Compound & Symmetry & System & Theory & Electron affinity [eV] & experiment \\
\hline
hafnon (HfSiO4) & - & (1 1 0) facet, film thickness 4.6 Å & LDA & 4.11 & - \\
Al2GaP2As & P3m1 & (11-20) surface, 7.8 Å film & PBEsol+D3(BJ) & 4.24 & - \\
YSc3InN5 & I4mm & (110) surface, 4.6 Å film & HSE06+D3(BJ) & 1.92 & - \\
stishovite (SiO2) & P42/mnm, tetragonal & (1 0 0) facet, film thickness 10.5 Å & GGA-PBE & 4.27 & SiO2 (amorphous): electron affinity 0.9 eV (298 K) \\